A neutral hydrogen interstitial in cubic Ca6ZrSe8 (space group Fm-3m) (30-atom cell) was studied in LDA, where its theoretical width of the largest electronic gap close to EF equals 1.694 eV and its theoretical gap between the highest occupied and lowest unoccupied levels equals 0.000 eV.
Within HSE, As substituting for Se (site 4 of 4) in MgZnSSe (space group Pm) (1 in 8) is found to have a theoretical width of the largest electronic gap close to EF of 2.180 eV and a theoretical gap between the highest occupied and lowest unoccupied levels of 0.000 eV.